Simulation summary

diffusion of the Al self-interstitial along the coincidence interface of IrAl(110) with O-terminated α-quartz SiO2(0001) (matched at 10:6 surface cells, rotated by 0°, SiO2 strained by 1.4% and -0.6%) was studied in RPBE (remark: the same calculation in r2SCAN missed its lab check; an idealized interface), where its segregation energy from the same defect in bulk IrAl (negative if bound) equals -9.16 eV.
Within GGA-PBEsol, migration of the complex of substitutional Ni and a vacancy on Al sites along the Σ3 (111) symmetric tilt grain boundary about [1-10] in CsCl-structured IrAl (remark: not checked against measurements) is found to have a segregation energy from the same defect in bulk IrAl (negative if bound) of 2.44 eV.